PET-OMat-S (machine-learned potential) gives BiGa$_4$In (P6/mmm) (remark: doubtful: it relaxed to a cell whose proportions differ from the given one's by over 8%) a formation energy per atom of 0.07 eV atom⁻¹.
SOGGA predicts that Nb$_2$Y$_5$O$_{12}$ (C2/m) (remark: doubtful: it includes the strain energy of another functional's geometry) has a formation energy per atom of -3.35 eV atom⁻¹.
r²SCAN predicts that Al$_2$CuAgSe$_4$ (Amm2) has a formation energy per atom of -0.70 eV atom⁻¹.
SCAN gives Mg$_6$SSe$_5$ (C2/m) (remark: doubtful: it includes the strain energy of another functional's geometry) a formation energy per atom of -1.47 eV atom⁻¹.
rev-vdW-DF2 gives an isolated sheet of VTe$_3$ (P2$_1$/m) (1 monolayer) a formation energy per atom of -0.10 eV atom⁻¹.
GGA-PBEsol gives Fe2PtNi6 (C2/m) a formation energy per atom of -0.08 eV atom⁻¹.
r2SCAN+rVV10 predicts that cementite (triiron carbide) (Pnma) has a formation energy per atom of 0.12 eV atom⁻¹. In the lab, Fe3C (Pnma) shows a formation enthalpy of 21 kJ/mol, or 0.0544 eV/atom (298 K).
GAM predicts that ZnTi$_4$GeC$_2$ (P$\bar{6}$m2) (remark: doubtful: it includes the strain energy of another functional's geometry) has a formation energy per atom of -0.36 eV atom⁻¹.
LDA predicts that Y2Sc2BiTe3 (Cmmm) has a formation energy per atom of -1.22 eV atom⁻¹.
rSCAN predicts that InYBi$_2$O$_6$ (Pc) (remark: doubtful: it includes the strain energy of another functional's geometry) has a formation energy per atom of -2.09 eV atom⁻¹.
r²SCAN gives Ir$_2$Hf$_2$Ca (I4/mmm) a formation energy per atom of -0.83 eV atom⁻¹.
GGA-PBEsol predicts that BaPd4Ge4 (I4/m) has a formation energy per atom of -0.55 eV atom⁻¹.